First-principles data

| compound | case | method | length of its Si-Si bond to the surface (before the kick) [Å] | mean Si–Cl bond distance within the group prior to the kick [angstrom] | pre-kick Si-H bond length in the group [angstrom] | initial net Bader charge of the group [e] |
|---|---|---|---|---|---|---|
| Si(110), with one H on each top Si atom, then modified (added HCl: 2.4 per nm²) | recoil ejection of SiHCl2 from the surface, kick along the outward normal to the group SiHCl2 as a whole, which has 1 Si-Si bond to the surface and whose Si lies 1.19 Å below the highest atom, 1.25 nm² cell at 0 K | r²SCAN | 2.34 | 2.05 | 1.48 | -0.31 |